Computed values

SrMnNiSi2 (C2); DFT-HSE06; calculated band gap: 0.00 eV